Simulation summary

With GGA-PBEsol, we obtain for Mg₂Y₃In in P3̄m1, No. 164 (remark: without LO-TO splitting) a highest phonon wavenumber at q = 0 (without LO–TO splitting) of 231 1/cm.